PBEsol ΔSCF on r2SCAN geometries gives the F-Al pair (FN–AlGa) in alpha-GaN (charge 0, atom: N with 1 Al at 1.85 Å and 3 Ga at 1.95 to 1.97 Å, 1.9 Å from the defect) (remark: such values missed their lab check) a N 1s BE shift vs. pristine crystal of 0.03 eV.

LAK on r2SCAN geometries predicts that an In atom (with a share of the trapped electrons; neighbours O at 2.13, 2.27, 2.31, 2.34 and 2.49 Å; nearest metal Zn at 2.78 Å; 1.79 Å from the defect) at an O vacancy with one H 2.3 Å away (charge -1; as H on metal; the missing O was bonded to 1 In and 2 Zn; the metals nearest to the vacant site are Zn at 1.5 Å, Zn at 1.6 Å, In at 1.8 Å, In at 3.0 Å and In at 3.7 Å) in amorphous In-Zn oxide (In:Zn = 5:1) (remark: such values missed their lab check, which had only other elements; a learned potential made the glass; it may ionize in a larger cell; metals trap two of the electrons, and in HSE06 such forms are almost never as stable as charge +1) has a C_Q(¹¹⁵In) of -320 MHz and a quadrupole asymmetry parameter η of 0.20.

r2SCAN+rVV10 gives a Si atom (in ClH2Si; bonded to 2 H and Cl, and to N of the surface) of the adsorbed product of the step N-H* + SiH2Cl2 → N-SiH2Cl* + HCl on fully NH-covered TiN(111), with NH on the N sites that continue the bulk lattice (surface concentration Γ = 1.08 nm⁻²) (remark: an idealized termination; the product may have lower forms) a length of the Si–H bond of 1.49 angstrom, a length of the Si–Cl bond of 2.11 angstrom, a bond length between adsorbate Si and surface N of 1.68 angstrom and a z − z(top heavy atom of the adsorbate-free surface) of 1.7 angstrom.

harmonic transition-state theory on rev-vdW-DF2 predicts that the reaction TiCp2* → Ti(Cp)* + (Cp)* on Si/Ti-terminated C54-TiSi2(131) (axes a < b < c) (remark: this method missed its lab check on barriers; an adsorbate's ring lies on the surface, and has nearly left its metal) has a log10 of the rate constant of the forward reaction in s⁻¹ at 200 °C of 4.7, a log10 of the rate constant of the forward reaction in s⁻¹ at 300 °C of 6.1 and a log10 of the rate constant of the forward reaction in s⁻¹ at 400 °C of 7.1.

HSE06 predicts that the S-B pair (SC–BSi) in 4H-SiC (4H polytype, charge 0, spin 1/2, on the hexagonal site of C and the hexagonal site of Si, about Cs symmetry, nucleus: Si with 4 C at 1.88 to 1.90 Å, 2.83 Å from the atom with the most spin) (remark: the cell is far too small for this state; sensitive to the k-mesh; the isotropic part lacks core polarization) has a ²⁹Si Fermi contact term of 4.76 MHz and a silicon-29 dipolar hyperfine coupling constant (A∥ − A_iso)/2 of -2.03 MHz.

r2SCAN predicts that an O vacancy near the interface of monoclinic ZrO2(001) on amorphous SiO2 (3.5 Å into the monoclinic ZrO2 from interface 2, at a site bonded to 3 Zr) (remark: one site in one model; a nearby site is lower; a lower state of another sort isn't counted; the same calculation in HSE06 missed its lab check) has a CTL (+1/0) relative to the m-ZrO2 VBM of 3.37 eV.

PBEsol gives Co35W65 in amorphous form (melt-and-quench model, FM starting guess for the moments) (remark: not fully relaxed; a learned potential made the glass) a typical distance from Co to the nearest atom of the same element of 2.39 angstrom, a typical distance from Co to its nearest W neighbor of 2.42 angstrom and a typical distance from W to the nearest atom of the same element of 2.61 angstrom.

HSE06 gives the N-Cl pair (NO–ClO) in monoclinic Ga2O3 (net charge +1, electron spin 1/2, host O sites with 3 bonds to Ga averaging 1.91 Å and 3 averaging 1.87 Å, symmetry close to C1) a sum of Cl atomic spin populations of 0.01 electrons, a sum of Ga atomic spin populations of -0.01 electrons, a sum of N atomic spin populations of 0.89 electrons and a sum of O atomic spin populations of 0.12 electrons.

ωB97M-V/SMD//B3LYP-D4 with no outer waters predicts that the aqueous conversion of [Mg(C3H2O4)(OH)(H2O)3]⁻ (octahedral, singlet, ligand bound by 2 carboxyl O) to [Mg(C3H2O4)(OH)(H2O)2]⁻ (trigonal bipyramidal, singlet, ligand bound by 2 carboxyl O) (balanced by liquid water; ligand, in any protonation state: malonate) (remark: not checked against measurements) has a standard Gibbs energy change (ΔG°, 25 °C) of -5.7 kJ/mol.

rev-vdW-DF2 + harmonic transition-state theory predicts that O migration toward the interior of iridium at its stepped (211) surface (initial state: most stable surface site, final state: most stable subsurface site down to 2.15 Å, moving atom: the most weakly adsorbed of 4 O per cell (5.5 nm⁻²), others remain adsorbed) (remark: not checked against measurements; the highest saddle may be that of a move along the surface; rough, as the saddle is mainly a motion of other atoms; the saddle leads to a state with a displaced host atom) has a log₁₀[k(200 °C)/s⁻¹] of -10.1, a log₁₀[k(300 °C)/s⁻¹] of -6.1 and a log₁₀[k(400 °C)/s⁻¹] of -3.3.

r2SCAN ΔSCF predicts that an O atom (bonded to 1 Hf at 1.97 Å and 2 Mo at 2.03 to 2.09 Å; 3.4 Å from the defect's centre; 1.3 Å outside the electrode's outer plane) at Y on Hf's site (3.0 Å into the monoclinic HfO2(010) from the electrode's outer plane) in a stack of monoclinic HfO2(010) sandwiched between Mo(110) electrodes with 5.6 additional O atoms/nm² (remark: atoms' shifts narrowly missed their lab check; one small model of the interface; atoms move off their sites; the shift's zero is unsure by a few tenths of an eV) has an O 1s XPS chemical shift relative to the average binding energy 3–5.5 Å from the metal electrode in defect-free monoclinic HfO2(010) of -0.21 eV.

harmonic transition-state theory on RPBE//rev-vdW-DF2 predicts that HCOOH* → COOH* + H* on Co(0001) (remark: the barrier may be far too high, as the path may not begin at the reactant's lowest pose; the saddle is mainly another motion than the bond's breaking) has a log10 of the rate constant of the forward reaction in s⁻¹ at 200 °C of 4.8, a log10 of the rate constant of the forward reaction in s⁻¹ at 300 °C of 6.0, a log10 of the rate constant of the forward reaction in s⁻¹ at 400 °C of 6.8, a log10 of the reverse rate coefficient in s⁻¹ per surface site at 300 °C, for unit coverages of the reacting species of 4.7 and a log10 of the reactive sticking probability at 300 °C of -10.3.